First-principles data

## amorphous HfO2 with 6.7 OH per nm², reaction O-H* + Hf(MeCp)2Me2 → O-Hf(MeCp)Me2* + MeCpH (Hf(MeCp)2Me2 = dimethylbis(methylcyclopentadienyl)hafnium) at a full inhibitor layer of aniline (bound by aniline + OH* → C6H6N* + H2O; 4.2 per nm²), 1.19 nm² cell, gas at 10 Pa
transition-state theory on ωB97M-V//r2SCAN+rVV10 results
remark: not checked against measurements; crowded by its periodic images; from a constrained structure, not a true saddle; one patch of a glass that a learned potential made; with estimated vibrations
log k (base 10, k in s⁻¹) for the surface reaction from the adsorbed state at 250 °C: -52.6

## a-SiO2 with 4.1 OH/nm², reaction O-H* + SiPh(OMe)3 → O-Si(OMe)3* + C6H6 (first ligand exchange), 1.45 nm² surface cell
ωB97M-V//r2SCAN+rVV10 results
remark: r2SCAN+rVV10 missed its lab check on barriers; one patch of a glass that a learned potential made
ΔE‡ (from the adsorbed state): 1.89 eV
ETS relative to separated reactants: 0.36 eV
reverse reaction barrier relative to the adsorbed product state: 2.66 eV
Ea,overall incl. desorption (largest energy increase from any state to a later one): 1.89 eV

## bare ruthenium(0001), reaction [C2H5O]* + Hf(NMe2)4 → NMe2* + [C2H5O]Hf(NMe2)3 (Hf(NMe2)4 = tetrakis(dimethylamido)hafnium) at a full inhibitor layer of ethanol (bound by EtOH → C2H5O* + ½ H2; 5.7 per nm²), 1.57 nm² slab cell, gas phase at 10 Pa
transition-state theory on rev-vdW-DF2//r2SCAN+rVV10 results
remark: not checked against measurements; from a constrained structure, not a true saddle; the separated products may be too high; the top may be a constrained point on the way into the layer; with estimated vibrations
log10 of net reaction events per site per second at 150 °C, disregarding competing reactions: -22.5
log10 of net reaction events per site per second at 250 °C, disregarding competing reactions: -19.4
log10 of net reaction events per site per second at 350 °C, disregarding competing reactions: -17.3

## InGaZnO4 (space group P2/m), Na interstitial defect, cation-ordered structure, lowest-energy configuration along the migration path
PBEsol results
remark: a rival form or path lies close; not checked against measurements
minimum principal component of the elastic dipole tensor, charge state +1, Fermi level at the valence band maximum (positive for expansion): 9.1 eV
elastic dipole tensor, middle principal component, q = +1, EF at VBM, positive if the defect expands the lattice: 10.5 eV
most positive principal value of the elastic dipole tensor for charge state +1, Fermi level pinned at the VBM (positive for an expansive defect): 13.1 eV

## the (40-41) twin boundary in WC-type MoP
PBEsol + Landauer transport results
remark: the same calculation in r2SCAN missed its lab check on pure metals' clean boundaries
RA: 3.20 fΩ m²
1 − T̄ (T̄ = mean electron transmission probability): 66.7 %
Landauer conductance per unit area: 0.2085 ×10¹⁵ S/m²

## a-TiO2 (4.1 OH/nm²), reaction [C4H9S]* + TiCl4 → Cl* + [C4H9S]TiCl3 at a full inhibitor layer of butanethiol (bound by BuSH + OH* → C4H9S* + H2O; 2.7 per nm²), 1.46 nm² supercell
rev-vdW-DF2//r2SCAN+rVV10 results
remark: not checked against measurements; in the adsorbed product the ligand only bridges to the surface; one patch of a glass that a learned potential made
ΔE_rxn (separated reactants → adsorbed products): -0.95 eV

## clean C54-TiSi2(001), surface Si atom (bonded to 3 Si and 4 Ti, and to C of the adsorbate; 0.1 Å above the adsorbate-free surface's top heavy atom; one of 2 alike) beside intact adsorbed thiophene, θ = 0.64 nm⁻²
r2SCAN+rVV10 results
remark: the thin slab distorts; the surface is metastable, as it has a lower form
lower end of the Si–Si bond-length range: 2.53 angstrom
Si-Si bond length (max): 2.57 angstrom
Si-Ti bond length (min): 2.59 angstrom
length of the longest silicon–titanium bond: 3.00 angstrom
r(Si_surf–C_ads): 1.95 angstrom

## fragmentation of gaseous RuI2⁺ to RuI⁺ and a neutral I atom
ωB97M-V//ωB97X-D3(BJ) results
remark: not checked against measurements; includes a large, rough spin-orbit shift; a ground state's spin is unsure
E_diss at 0 K: 1.38 eV

## loss of one H atom from adsorbed CHNHC to the Ir(111) surface, leaving CHNC* and H*
harmonic transition-state theory on RPBE//rev-vdW-DF2 results
log10(kf/s⁻¹) at 200 °C: -1.5
log10(kf/s⁻¹) at 300 °C: 1.0
log10(kf/s⁻¹) at 400 °C: 2.8
300 °C reverse rate constant per site at unit coverages, log10(k/s⁻¹): 1.3

## Ge_W substitutional defect in amorphous W2N, arithmetic mean over sites
RPBE on r2SCAN geometries results
remark: not checked against measurements; a learned potential made the glass
E_sub with μ_Ge and μ_W set to the bulk elements: 0.11 eV

## H_i in a-In-Ga-Zn-O (In:Ga:Zn = 4:1:1), N = 174 atoms, sample 7
DD-PBE0 + transition-state theory with r2SCAN prefactors results
remark: a learned potential made the glass; the activation energy is too high, to judge by measurements; corrected for the glass's own relaxation
log10 of the defect diffusivity in cm²/s, charge +1, 100 °C: -15.5
log10 of the defect diffusivity in cm²/s, charge +1, 200 °C: -12.5
log10 of the defect diffusivity in cm²/s, charge +1, 300 °C: -10.5
log10 of the defect diffusivity in cm²/s, charge +1, 400 °C: -9.2

## bare Si(100), with buckled dimers (p(2×2)), O atom (in C5MoO5; bonded to C, and to Si of the surface) of reacted Mo(CO)6 (split into C5MoO5 (on Si) and CO (on Si)), coverage 0.85 per nm²
HSE06 ΔSCF on r2SCAN+rVV10 geometries results
remark: not checked against measurements; other products may be lower
core-level O 1s binding-energy shift (relative to O bonded to C in gaseous hexacarbonylmolybdenum): -1.20 eV